We ran r²SCAN on a thin film exposing the (101̄1) face of Mn₃Sn₂ (t ≈ 9 Å, outermost Sn atoms replaced with Si) (remark: doubtful: the result may owe much to the strain of another method's geometry) and found that its net moment is 1.73 μB per atom. We ran r²SCAN on a Va_Si× center (site 3 of 5) in ordered Sn₀.₂₅Si₀.₇₅ in P4̄m2, #115 (24-atom simulation cell) (remark: doubtful) and found that its net spin moment of the cell is 0.386 μB and its largest spin moment on one atom is 0.051 μB. When LaRhSn₂ in P2₁/m, #11 is calculated with r²SCAN, the density of states within about 0.4 eV of the Fermi level is 0.394 states/eV per atom. We ran MACE-MPA-0 (machine-learned potential) on V2WSi6 in C222 and found that its lowest optical phonon at the zone centre (negative if imaginary) is 160.1 cm⁻¹. We ran HSEsol on Sr₂NbO₄(100) in I4/mmm, #139 (8.0-Å-thick slab) and found that its theoretical band gap is 0.00 eV. When MnFe₂PtNi₂ in Pm, #6 is calculated with optB88-vdW, the density of states within about 0.4 eV of the Fermi level is 0.913 states/eV per atom, the spin polarisation near the Fermi level is -15.59 % and the largest spin moment on one atom is 3.190 μB. When a Sn_Ga center in Sc₂Ir₃Ga in P3̄m1, #164 (1 out of 6) is calculated with GGA-PBEsol, the density of states within about 0.4 eV of the Fermi level is 0.408 states/eV per atom. When LuScFe₄C₄ in F222, #22 is calculated with SOGGA11, the theoretical band gap is 0.00 eV.